Simulation summary

At the r²SCAN level, the Y-Cu-Zn compound Y2CuZn in #123 shows an unscreened Drude plasma energy of 4.21 eV, a lowest of the three principal unscreened plasma energies of 4.04 eV, a ħω of the lowest plasmon of 12.29 eV, a LSPR quality factor −ε′/ε″ (λ = 633 nm) of 0.09, a solar absorptance of an opaque sample of 45 % and a luminous transmittance of a 10 nm thick film of 39 %.